NiSi (Pmmn), +2.4% biaxial strain in the (100) plane
functional: GGA-PBEsol
density of states within about 0.2 eV of the Fermi level: 0.272 states/eV per atom
mean Fermi velocity: 5.571 10⁵ m/s
energy relative to the unstrained cell: 7.284 meV/atom
mean in-plane stress, positive in tension: 4.439 GPa